Computed values

crystal; symmetry; case; method; calculated VBM–CBM gap [eV]
cubic TiRuFeGe; No. 216; -; HSE06; 1.33
cubic Ca2CdSi; No. 225; -; HSE06; 0.00
triclinic TlHHfF6; No. 1; -; HSE12; 7.34
cubic LiCdCl3; No. 221; -; HSE06@PBE; 3.12
rhombohedral Mg4SiGe; No. 166; -; r2SCAN0; 1.26
tetragonal AcAgOSe; No. 129; -; HSE06; 1.97
rhombohedral KNaBa2Br6; No. 146; -; HSE06; 5.70
monoclinic Sc5InN6; No. 10; -; B3LYP; 2.02
monoclinic Mg4Se3Te; No. 8; uniaxial [010] strain of -1%; HSE06; 2.85
triclinic Ga4Te3Se3; No. 1; at 2 GPa; HISS; 2.35
orthorhombic KBaTi2O6; No. 25; -; HSE06; 0.00
SrMg2In2; I4/mmm; -; HSE06; 0.00